Simulation summary

We ran RPBE on a (001) slab of ScHfN2 [#129] (slab: large) and found that its CO adsorption energy (RPBE) is -0.52 eV.